Computed values

Q: What does ωB97M-V//ωB97X-D3(BJ) give for gaseous SiCpCl (name: chloro(cyclopentadienyl)silicon)?
A: The change in cation energy upon geometry optimization from the neutral structure is -0.95 eV.

Task: estimate the rev-vdW-DF2 result for the band of the O-H stretch of hydrogen-bonded OH bonded to two Hf (3 modes per cell) on hydroxylated m-HfO2(-111) surface (OH coverage: 2.3 nm⁻² terminal, 2.3 nm⁻² bridging) (1.3 nm² supercell).
Answer: average length of the bonds undergoing the stretching vibration 1.012 angstrom

Q: What does rev-vdW-DF2//r2SCAN+rVV10 give for the reaction Hf(OtBu)4 → Hf(OtBu)3* + OtBu* (Hf(OtBu)4 = tetrakis(tert-butoxo)hafnium) on bare Ru(0001) (1.57 nm² cell) (remark: not checked against measurements)?
A: The reaction energy from the separated reactants to the adsorbed products, with the surface annealed is -2.49 eV.

Q: What does rev-vdW-DF2 give for the band of the umbrella of GeH3 bonded to Ge (one mode per cell) at the reacting site after the step GeH4(g) → GeH3* + H* (at the two atoms of one dimer (bare Si and bare Ge)) on Si(001)-2×1 with all other surface sites capped by H (2.4 nm² supercell) (remark: not checked against measurements; the product may have lower forms)?
A: The surface-normal component of the infrared intensity per cell is 100 km/mol.

Task: estimate the DFT-HSE06 result for interstitial H in amorphous InGaZnO4 (cooled at 3 K/ps) (168-atom sample no. 2) (remark: a learned potential made the glass; the activation energy is too high, to judge by measurements).
Answer: long-range Em from the lowest-energy site in the +1 charge state 1.45 eV

Task: estimate the HSE06-D3(BJ)//r2SCAN+rVV10 result for the reaction O-H* + O-AlCl2* → (O)2AlCl* + HCl (later ligand exchange; following O-H* + AlCl3 → O-AlCl2* + HCl; the grafted Al is bonded to one O and one OH of the surface) on amorphous SiO2 with 4.1 OH per nm² (1.45 nm² cell) (remark: r2SCAN+rVV10 missed its lab check on barriers; one patch of a glass that a learned potential made).
Answer: forward activation energy 1.37 eV

Q: What does B2GP-PLYP-D3(BJ)//ωB97X-D3(BJ) give for gaseous Cu(NH2)(acac)⁺ (singlet, cation of: (acetylacetonato)(amido)copper) (remark: a ground state's spin is unsure)?
A: The ΔE_elec(triplet − singlet) is 0.28 eV.

Q: What does DD-r2SCAN give for a N vacancy in β-silicon nitride (N site, CN = 3 (Si), d_avg = 1.73 Å, M = 0 μB (q = +3), 1 μB (q = +2)) (remark: one charge is never the lowest (negative U); such values missed their lab check)?
A: The structural relaxation energy of the q = +3 state from the atomic positions of the q = +2 state is 1.79 eV, the HR factor, q = +3, starting at the q = +2 geometry is 54, the 1D effective phonon energy ħΩ, charge +3, +3/+2 CCD is 30 meV, the structural relaxation energy of the q = +2 state from the atomic positions of the q = +3 state is 2.02 eV, the HR factor, q = +2, starting at the q = +3 geometry is 50 and the 1D effective phonon energy ħΩ, charge +2, +3/+2 CCD is 37 meV.